- B2CaRh2Ru (space group Cmmm, #65): PBEsol crystal density 7.96 g/cm^3, electronic density of states at the Fermi level N(E_F) 0.42 per eV per atom
- K35F39 (space group P2/m), no spin: r²SCAN+rVV10 crystal density 2.43 g/cm^3, cohesive energy 3.70 eV/atom
- CuO16Pt11 (space group I-42m, #121): r2SCAN crystal density 11.83 g/cm^3, E_compound − E_competing phases 28 meV/atom, cohesive energy 4.56 eV/atom, electronic density of states at the Fermi level N(E_F) 0.61 per eV per atom
- H6TiV2 (space group I4/mmm, #139): PBEsol crystal density 4.55 g/cm^3, electronic density of states at the Fermi level N(E_F) 0.34 per eV per atom
- Ni3O6U (space group R-3, #148): r²SCAN+rVV10 crystal density 7.52 g/cm^3, cohesive energy 5.76 eV/atom
- valentinite (antimony trioxide), no spin: r²SCAN+rVV10 crystal density 5.94 g/cm^3, cohesive energy 4.28 eV/atom [experiment: Sb2O3 (orthorhombic (valentinite), Pccn): density = 5.67 g/cm³ (298 K); Sb2O3 (phase not stated): cohesive energy = 4.14 eV per atom (heats of formation)]
- BaKSb (space group P6_3/mmc, #194): r2SCAN crystal density 4.22 g/cm^3, E_compound − E_competing phases -51 meV/atom, cohesive energy 2.83 eV/atom
- Ba5Pb2Pd (space group Fmmm, #69): r2SCAN crystal density 6.00 g/cm^3, E_compound − E_competing phases 72 meV/atom, cohesive energy 3.12 eV/atom, electronic density of states at the Fermi level N(E_F) 0.58 per eV per atom
- YNi4Pd (space group F-43m): r2SCAN crystal density 8.77 g/cm^3, E_compound − E_competing phases 84 meV/atom, cohesive energy 4.78 eV/atom, electronic density of states at the Fermi level N(E_F) 0.96 per eV per atom
- O6OsSbTl2 (space group Imm2, #44): r2SCAN crystal density 9.37 g/cm^3, cohesive energy 4.37 eV/atom, electronic density of states at the Fermi level N(E_F) 0.028 per eV per atom
- Ag2I4Mg (space group Fd-3m, #227): PBE crystal density 5.10 g/cm^3, E_compound − E_competing phases 90 meV/atom, cohesive energy 2.21 eV/atom
- Tl2ZnBr4 (space group P21/m): r²SCAN+rVV10 crystal density 5.95 g/cm^3, E_compound − E_competing phases -3 meV/atom, cohesive energy 2.76 eV/atom